Al1 Ge1 Mn6 (No. 12) by r2SCAN -> compression modulus 76 GPa
Hg1 K1 (No. 2) by r2SCAN -> compression modulus 11 GPa